Simulation summary

We ran r2SCAN+rVV10 on Sc-doped monoclinic Hf₀.₇₅Zr₀.₂₅O₂ (P21/c) with Sc on 6.25% of cation sites and charge-compensating vacancies on 1.56% of O sites (0 GPa, Hf₂₃Zr₇Sc₂O₆₃ quasirandom supercell, single configuration) (remark: not checked against measurements) and found that its isotropic aggregate bulk modulus, (KV + KR)/2 is 192 GPa and its Hill-averaged shear modulus is 98 GPa.
When an unsupported (110) nanosheet comprising 4 cationic layers of t-HfO₂ (P42/nmc) (reference cell for hkl: 3.6 × 3.6 × 5.2 Å, adsorbate loading per face: 2 H₂O per 26 Å²) is calculated with r2SCAN+rVV10 (remark: not checked against measurements; sensitive to the arrangement of H), the absolute value of the vacuum-level discontinuity across the film is 0.00 eV.
When gas-phase negative ion formation via e⁻ + CHBrI₂ → CBrI₂ + H⁻ is calculated with ωB97M-V//ωB97X-D3(BJ) (remark: not checked against measurements), the reaction threshold energy from thermochemistry at 0 K is 3.16 eV.
When a substitutional niobium impurity at the silicon site (Nb_Si) in alpha-quartz silicon dioxide (charge 0, spin 1/2, about C2 symmetry, nucleus: O with 2 Si at 1.62 Å, 3.49 Å from the atom with the most spin, mean of 2 alike) is calculated with r2SCAN on HSE06 geometries, the ¹⁷O quadrupole coupling constant is -5.15 MHz and the N↑ − N↓ in the atom's Voronoi cell is 0.005 electrons.
When the reaction [C4H9O3P]H* + Ru(EtCp)2 → [C4H9O3P]Ru(EtCp)* + EtCpH (Ru(EtCp)2 = bis(ethylcyclopentadienyl)ruthenium) at a full inhibitor layer of butylphosphonic acid (bound by BuPO3H2 + OH* → PC4H10O3* + H2O; 5.4 per nm²) on a-Al₂O₃ slab with 7.2 surface OH per nm² (at a gas pressure of 10 Pa, in a 1.11 nm² simulation cell) is calculated with transition-state theory on ωB97M-V//r2SCAN+rVV10 (remark: not checked against measurements; an unconfirmed saddle; one patch of a glass that a learned potential made; the reference layer relaxed to a lower form; the separated products may be too high; the slab has a lower form; with estimated vibrations), the log10 of the site-normalised net rate (s⁻¹) at 150 °C, parallel reactions not considered is -38.5, the log10 of the site-normalised net rate (s⁻¹) at 250 °C, parallel reactions not considered is -31.6 and the log10 of the site-normalised net rate (s⁻¹) at 350 °C, parallel reactions not considered is -26.9.
We ran HSE06 on r2SCAN geometries on a Ga atom (bonded to 4 O; 3.86 Å from the defect) at an O vacancy holding one H (charge -1; as H on metal; the missing O was bonded to 3 Ga; nearest metals Ga at 1.6 Å, In at 1.8 Å, Ga at 2.1 Å, Ga at 3.1 Å and Ga at 3.4 Å) in amorphous In-Ga-O with In:Ga = 1:5 (remark: such values missed their lab check; a learned potential made the glass; metals trap two of the electrons, and in HSE06 such forms are almost never as stable as charge +1) and found that its ⁷¹Ga QCC (C_Q) is 7.3 MHz.
We ran rev-vdW-DF2 on the reaction chd* → cyclo[CH2CHCHCHCHCH]* + H* on Rh(211) (chd: 1,3-cyclohexadiene) and found that its TS C···H distance (bond cleavage) is 1.46 Å, its imaginary frequency of the transition state (magnitude, rigid slab) is 646 cm⁻¹, its net adsorbate charge at the transition state from Bader analysis is -0.02 e and its zero-point vibrational energy correction to the forward reaction barrier is -0.16 eV.
We ran r2SCAN+rVV10 on the etch step *MoBr + *Br → MoBr2(g) (the Mo is an adatom, and takes Br from the terrace) on Mo(110) with 0.9 Br/nm² on the terrace (surface unit cell of 1.12 nm²) (remark: not checked against measurements; the open-shell product is less sure) and found that its product desorption energy from the most stable adsorption geometry found is 5.92 eV.